HSE06 + a hydrogenic model with r²SCAN's band mass gives Au<sub>i</sub> in zinc-blende cadmium(II) telluride in F-43m, No. 216 (remark: a lower state may be missing; spin-orbit coupling matters here, and is left out; less sure for a partly filled d or f shell; this method missed its lab check) a (0/+1) defect level above the top of the valence band of 1.56 eV and a (0/+1) defect level below the bottom of the conduction band of 0.01 eV.
PBEsol predicts that zirconium disilicide (ZrSi<sub>2</sub>) in Cmcm, No. 63 (C49 structure, axes c < a < b, in tension along [100], other stresses relaxed) (remark: past the first instability in r2SCAN) has a σ<sub>true</sub> at 10% tensile strain of 16.1 GPa, a σ<sub>true</sub> at 12.5% tensile strain of 18.7 GPa, a σ<sub>true</sub> at 15% tensile strain of 20.8 GPa, a σ<sub>true</sub> at 17.5% tensile strain of 22.4 GPa, a σ<sub>true</sub> at 20% tensile strain of 23.1 GPa and a σ<sub>true</sub> at 22.5% tensile strain of 22.6 GPa.
G0W0@ωB97X-D3(BJ)//ωB97X-D3(BJ) predicts that gaseous MgCl(NMe2) (name: chloro(dimethylamido)magnesium) (remark: not checked against measurements) has an electron binding energy of occupied level 2, numbered downward from the highest with degenerate levels taken together of 11.2 eV, an electron binding energy of occupied level 3, numbered downward from the highest with degenerate levels taken together of 11.5 eV, an electron binding energy of occupied level 4, numbered downward from the highest with degenerate levels taken together of 12.6 eV, an electron binding energy of occupied level 5, numbered downward from the highest with degenerate levels taken together of 13.0 eV, an electron binding energy of occupied level 6, numbered downward from the highest with degenerate levels taken together of 13.7 eV and an electron binding energy of occupied level 7, numbered downward from the highest with degenerate levels taken together of 14.9 eV.
B3LYP-D4/C-PCM with no outer waters gives the aqueous [VO(C<sub>5</sub>H<sub>7</sub>O<sub>2</sub>)(H<sub>2</sub>O)<sub>3</sub>]⁺ ion (distorted octahedral, doublet, ligand bound by 2 carbonyl O; ligand, in any protonation state: acetylacetonate) an O–H distance for the bond involving the most positive hydrogen atom of 0.972 Å, a zero-point vibrational energy (ZPVE) of 498.5 kJ/mol and a number of atoms directly bonded to the vanadium atom of 6.
PBEsol gives the band of the Ge-S stretch of SH bonded to Ge (2 modes per cell) at the reacting site before the step S-H* + SiMe3(NMe2) → S-SiMe3* + HNMe2 on germanium (100)-(2×1) surface with one SH group and one hydrogen atom per dimer and the groups lined up on one side of the row (1.3 nm² cell) (remark: not checked against measurements) an I<sub>IR</sub> per cell (E ⊥ surface) of 9.5 km/mol.
r²SCAN+rVV10//rev-vdW-DF2 predicts that Hhfac adsorbed on Ir(100) (Hhfac: hexafluoroacetylacetone (enol)) (remark: the same calculation in rev-vdW-DF2 missed its lab check) has a chemisorption or physisorption energy (negative if bound) of -3.06 eV and a formation energy with H<sub>2</sub>O(g), CH<sub>4</sub>(g), HF(g) and H<sub>2</sub>(g) as reference species of 7.50 eV.
r²SCAN+rVV10 predicts that polar orthorhombic (Pca21) HfO2 with Sr on 6.25% of the cation sites and Ta on 12.5% of the cation sites (stress-free, one quasi-random Hf26Ta4Sr2O64 cell, uniform polarization reversal with the polar and spacer layers swapping roles) (remark: this method missed its lab check; real films switch at far lower fields) has an E<sub>c</sub>,int from the path's maximum slope, forward direction of 9.6 MV/cm and an E<sub>c</sub>,int from the path's maximum slope, backward direction of 9.0 MV/cm.
rev-vdW-DF2 predicts that a PtSSe (S-Pt-Se from the bottom) on ZrS<sub>2</sub> bilayer with both layers on AbC sites (sites lettered from the bottom, anions in capitals, strained to a common lattice) (remark: not checked against measurements) has an out-of-plane potential difference (top minus bottom, in vacuum) of 594.7 mV, an interlayer shear mode frequency in the rigid-layer approximation of 23.7 1/cm and an interlayer breathing mode frequency in the rigid-layer approximation of 36.0 1/cm.